Calculated properties

| formula | symmetry | method | remark | magnetocrystalline anisotropy (positive for an easy axis) [meV/atom] |
|---|---|---|---|---|
| tetragonal VCrPt6 | #123 | PBEsol | doubtful | -0.029 |